Simulation summary

At the HSE06 level, Bi on Sc's site in cubic Sc2O3 (Ia-3) (on the 8a site with 6 O neighbours at a mean 2.12 Å) shows a distance from the Bi atom to its nearest neighbour, O (charge +2) of 2.08 Å, a displacement of the Bi atom from the lattice site (charge +2) of 0.01 Å, a distance from the Bi atom to its nearest neighbour, O (charge 0) of 2.29 Å, a displacement of the Bi atom from the lattice site (charge 0) of 0.01 Å, a distance from the Bi atom to its nearest neighbour, O (charge -2) of 2.28 Å and a displacement of the Bi atom from the lattice site (charge -2) of 0.61 Å. According to r²SCAN, Bi on Be's site in wurtzite BeO (P63mc) has a distance from the Bi atom to its nearest neighbour, O (charge +3) of 1.97 Å, a displacement of the Bi atom from the lattice site (charge +3) of 0.13 Å, a distance from the Bi atom to its nearest neighbour, O (charge +2) of 2.04 Å, a displacement of the Bi atom from the lattice site (charge +2) of 0.03 Å, a distance from the Bi atom to its nearest neighbour, O (charge +1) of 2.11 Å and a displacement of the Bi atom from the lattice site (charge +1) of 0.03 Å.